Crystal & Space group & Case & expt. & Functional & Result \\
\hline
Ru4Ge3Si & R3 & Al substituting for Si, 1 in 4 & - & r2SCAN & lattice constant a 6.839 Å; lattice constant c 8.316 Å; mean distance from the doped site to its 4 nearest neighbours 2.511 Å; change in volume per atom 0.197 % \\
Au & Im-3m & (001) surface, 5.0 Å film & - & revPBE & density of states within about 0.2 eV of the Fermi level 0.270 states/eV per atom \\
Cd$_{5}$STe$_{4}$ & R3m, rhombohedral & - & - & LDA & volume 31.2 Å³ per atom \\
(001)-oriented orthorhombic Ca$_{3}$NAs surface & - & 13.3 Å film & - & PBEsol & mean distance to the nearest neighbour 2.463 Å; distance between the film's outermost nuclei 12.26 Å; shortest distance between two atoms 2.208 Å \\
WMo2 & P-3m1 & Zr substituting for W, 1 in 9 & - & r2SCAN & density of states within about 0.4 eV of the Fermi level 0.531 states/eV per atom \\
vanadium molybdenum nitride VMoN$_{2}$ & P$\bar{3}$m1, trigonal & (10$\bar{1}$0)-oriented surface, 7.2 Å film & - & PBEsol & work function 4.52 eV \\
(001)-oriented tantalum disilicide surface & I4/mmm, tetragonal & 16.3 Å film & TaSi2 (P6222): work function 4.71 eV (298 K) & BLYP & work function 3.79 eV \\
Hf$_{2}$Te$_{3}$S$_{3}$ & - & I$_{\mathrm{Te}}$ (site 3 of 3) in a sheet, under +1% of biaxial strain in its plane, 1 in 12 & - & r2SCAN & work function 4.88 eV \\